Computed values

We ran transition-state theory on rev-vdW-DF2//r2SCAN+rVV10 on the reaction C5HF6O2* + H2O → Hhfac + OH* at a full inhibitor layer of hexafluoroacetylacetone (enol) (bound by Hhfac → C5HO2F6* + ½ H2; 2.5 per nm²) on bare Ru(0001) (1.57 nm² cell, gas at 10 Pa) (remark: r2SCAN+rVV10 missed its lab check on layers' densities and losses) and found that its log10 of the backward rate constant (s⁻¹) at 250 °C is 12.6, its Ea for desorption of the gaseous product (Arrhenius, 250 °C) is 0.87 eV, its base-10 logarithm of the product desorption rate constant in s⁻¹ at 250 °C is 12.5 and its log10 of the reactive sticking probability at 250 °C is -5.9.
We ran transition-state theory on r2SCAN+rVV10 on one H2 molecule in amorphous SiOCN (hydrogen content 11 at.%, cell composition Si40O40N18C10H14) (at one cell's bottleneck, in a ring of 8 Si, 1 C, 2 N and 5 O atoms, centred 2.15 Å from the nearest atom of the undisturbed glass, closest contact H to H 2.09 Å) (remark: not checked against measurements; the glass is a bond-switching model; the top is approximate, as no saddle converged; uncertain by an order of magnitude or more; a real film may be far more permeable) and found that its log10 of that cell's dilute-gas permeability in mol/(m s Pa) at 25 °C is -14.9, its log10 of that cell's dilute-gas permeability in mol/(m s Pa) at 200 °C is -14.1 and its log10 of that cell's dilute-gas permeability in mol/(m s Pa) at 400 °C is -13.6.
We ran optB88-vdW//r2SCAN+rVV10 on the reaction WOCl4 → WCl4* + O* on clean W(110) surface (1.13 nm² cell) (remark: not checked against measurements) and found that its ΔE_rxn (separated reactants → adsorbed products) is -5.59 eV.
We ran DD-PBE0 on an interstitial O2 molecule in amorphous In-Ga oxide (In:Ga = 1:2) (at a site beside a void where it rests at charge 0 as a triplet O2 molecule, with O bonded to no metal, and O bonded to no metal, Fermi level at the conduction band minimum, against O2 gas) (remark: a learned potential made the glass; not checked against measurements, and a related check on crystals missed; without dispersion; one site in one model; includes a lasting rearrangement of the glass) and found that its charged-state formation energy (q = -2) is -1.48 eV.